{"formula": "indium- and molybdenum-doped TiO2 anatase (2 In and 1 Mo in place of titanium in 16 formula units)", "case": "most stable of the configurations tested, unstressed, C2 space group, axes in the ideal anatase setting with a ≤ b", "xc": "r²SCAN+rVV10", "remark": "not checked against measurements; functionals disagree on whether it's polar; the cell is polar, so this may be a frozen ferroelectric's response; includes local shifts around the defects", "P_ion (formal charges) [μC/cm2]": 1.5}
{"formula": "amorphous indium gallium zinc oxide with an atomic ratio of In:Ga:Zn = 2:3:1", "case": "O atom (bonded to 2 In, 1 Ga and 1 Zn; 3.67 Å from the defect) at interstitial H (charge +1; as a hydroxyl; nearest metals Ga at 2.4 Å, Ga at 2.6 Å, In at 2.7 Å, Ga at 2.8 Å and Ga at 3.0 Å)", "xc": "HSE06 on r²SCAN geometries", "remark": "such values missed their lab check; a learned potential made the glass", "NQCC C_Q for ¹⁷O [MHz]": -2.30}
{"formula": "zinc-blende Si0.5Ge0.5", "case": "point defect Au_Si, ordered compound, not a random alloy, M_tot(q = +1) = 2 μB, M_tot(q = 0) = 1 μB", "xc": "hybrid DFT (HSE06)", "remark": "the spin is unsure", "configuration-coordinate difference ΔQ between the q = +1 and q = 0 equilibrium geometries [amu^½ Å]": 2.27, "largest shift in atomic position between the relaxed +1 and 0 charge states [angstrom]": 0.10}
{"formula": "gas-phase exchange reaction of (TMEDA)NiCl2 with SiH(CH3)3 yielding (TMEDA)NiHCl and SiCl(CH3)3", "case": "tmeda: tetramethylethylenediamine", "xc": "ωB97M-V//ωB97X-D3(BJ)", "Eckart tunneling coefficient of the highest-lying transition state at 100 °C": 1, "Eckart tunneling coefficient of the highest-lying transition state at 200 °C": 1, "Eckart tunneling coefficient of the highest-lying transition state at 300 °C": 1, "Eckart tunneling coefficient of the highest-lying transition state at 400 °C": 1}
{"formula": "hydroxylated (0001) surface of α-Al2O3 with a bridging OH density of 15.3 nm⁻²", "case": "O atom (bonded to C and Ti; accepting an H bond from O; one of 4 alike) of intact adsorbed Ti(OEt)4, adsorbate coverage of 0.73 per nm²", "xc": "r²SCAN+rVV10", "bond distance R(O–C) [angstrom]": 1.42, "bond distance R(O–Ti) [angstrom]": 1.84, "H···acceptor distance of the hydrogen bond accepted from O [angstrom]": 1.84, "height h above the top non-H atom of the adsorbate-free slab [angstrom]": 2.2}
{"formula": "polar orthorhombic (Pca21) Hf0.25Zr0.75O2 with Y on 6.25% of the cation sites and compensating vacancies on 1.56% of the O sites", "case": "stress-free, one quasi-random Zr23Hf7Y2O63 cell, lowest unconstrained path found for polarization reversal in 32 formula units", "xc": "r²SCAN+rVV10", "remark": "not checked against measurements", "energy barrier for polarization reversal [meV per formula unit]": 31.7}
{"formula": "the aqueous oxidation of the Ge-Si bond of GeF3-SiH3 (a cluster model of SiGe) by HO2⁻", "case": "3 further explicit waters, etchant at 1 mol/L, an alternative to the lowest path found, multistep oxidation", "xc": "ωB97M-V/C-PCM//B3LYP-D4", "remark": "this method missed its lab check; rough, as a constrained structure stands in for a saddle; ωB97M-V's barriers for Ge and SiGe are far above those from measured etch rates", "ΔG‡(25 °C, largest rise from reactants or any earlier minimum) [kJ/mol]": 158.6}
{"formula": "c-BN", "case": "point defect Cr_B, charge -2, spin 5/2, about Td symmetry, nucleus: Cr with 4 N at 1.88 Å, part of the defect and with the most spin", "xc": "PBEsol on HSE06 geometries", "remark": "not checked against measurements", "eQV_zz/h at the ⁵³Cr nucleus [MHz]": 0.00}